Calculations on Hg2Zn3Se2STe2 in P1 (P1 order with 59% unlike pairs) with PBEsol+D3(BJ) (remark: doubtful: it includes the strain energy of another functional's geometry) yield an energy relative to the Cm order with 46% unlike pairs of 2.814 meV/atom.
With SCAN, we obtain for SrMg3PbN4 in P-1, triclinic (P1 order with 27% unlike pairs) (remark: doubtful: it includes the strain energy of another functional's geometry) an energy relative to the Cm order with 46% unlike pairs of -10.15 meV/atom.